Simulation summary

We ran HSE06 on the (0 0 1) face of β-LiAlH₄ (13.0 Å thick film) and found that its calculated bandgap is 5.32 eV.
When Y₆C₃Br₄Cl₂ (P-1, no. 2) is calculated with LDA, the calculated bandgap is 0.79 eV.
We ran HSE06 on La₆GaSn₂ (P-62m, no. 189) and found that its calculated bandgap is 0.00 eV.
When LiBaSr₃B₃N₆ (R-3m, no. 166) is calculated with HSE12s, the calculated bandgap is 3.43 eV.
When the (11-20) face of ordered Hf₀.₅Ti₀.₅N (P6₃/mmc, no. 194) (7.7 Å thick film) is calculated with HSE06, the calculated bandgap is 0.00 eV.
We ran rVV10 on the (0 1 0) face of CdGe₂O₅ (P-1, no. 2) (9.9 Å thick film) and found that its calculated bandgap is 1.55 eV.
We ran HSE06 on the (1 0 0) face of Mg₆AuZn (I4/mmm, no. 139) (4.6 Å thick film) and found that its calculated bandgap is 0.00 eV.
In experiments on bulk NiBi (B8_1, P63/mmc), the band gap is 0 eV (a metal, no gap). We ran HSE03+SOC on the (100) surface of NiBi (Cmcm) (5.5 Å film) and found that its calculated bandgap is 0.00 eV.
We ran HISS on the (1 1 0) face of NbRh₄Al₅ (P4/mmm, no. 123) (4.2 Å thick film) and found that its calculated bandgap is 0.00 eV.
We ran HSE06 on the (1 1 0) face of MgScIrNi (F-43m, no. 216) (6.6 Å thick film) and found that its calculated bandgap is 0.00 eV.
We ran HSE06 on the (0 1 0) face of ScPb₂BiO₆ (P2₁/c, no. 14) (11.7 Å thick film) and found that its calculated bandgap is 2.42 eV.
When the (1 0 0) face of ordered Ba₀.₅Ca₀.₅Te₂ (P4/nbm, no. 125) (13.8 Å thick film) is calculated with PBEsol, the calculated bandgap is 0.78 eV.
We ran PBEsol on Ru₃GeSi₂ (P4/mmm, no. 123) and found that its calculated bandgap is 0.00 eV.
We ran HSE06 on the (0 1 0) face of VPd₁₁ (Cmmm, no. 65) (5.8 Å thick film) and found that its calculated bandgap is 0.00 eV.
When the (0 1 0) face of RbKS (Pnma, no. 62) (9.9 Å thick film) is calculated with HSE06, the calculated bandgap is 2.48 eV.
We ran r2SCAN on the (1 0 0) face of CdHg₂SeO₆ (P-1, no. 2) (11.9 Å thick film) and found that its calculated bandgap is 1.78 eV.